Formula  Symmetry  System  Functional  Result
LaAuO3  Ama2  same cell size and shape as LaCuO3  DFT (PBEsol)  elastic Debye temperature 347.2 K
Hg2ZnTe3  I4/mmm  -  r2SCAN meta-GGA  volume 26.8 Å³/atom
LiLaTi2O6  R3  -  HSE06 hybrid DFT  density 4.961 g/cm³; mean distance to the nearest neighbour 1.948 Å; lattice constant a 5.389 Å; lattice constant c 13.48 Å; mean distance from the La site to its 6 nearest neighbours 2.497 Å
WCr10  C2/m  (010)-plane biaxial strain: +1%, cell clamped out of plane  r2SCAN meta-GGA  mean distance to the nearest neighbour 2.469 Å; shortest distance from W to its first shell of neighbours 2.543 Å; longest distance from W to its first shell of neighbours 2.944 Å
Ag2NiAu  P4/mmm  pressurized to 6 GPa  r2SCAN meta-GGA  change in volume -3.874 %
NiAgCu2  P2/m  -  optB86b-vdW  density of states within about 0.2 eV of the Fermi level 0.517 states/eV per atom; mean Fermi velocity 5.017 10⁵ m/s
ZrTaSTe3  P3m1  (0001)-plane biaxial strain: +3%, cell clamped out of plane  r2SCAN+D3(BJ)  mean distance to the nearest neighbour 2.763 Å; shortest distance from Te to its first shell of neighbours 2.846 Å; longest distance from Te to its first shell of neighbours 2.884 Å
Zn7PbSe7Te  P3m1  -  HSE06 hybrid DFT  density 5.479 g/cm³; mean distance to the nearest neighbour 2.515 Å; lattice constant a 4.097 Å; lattice constant c 28.05 Å; mean distance from the Pb site to its 4 nearest neighbours 2.927 Å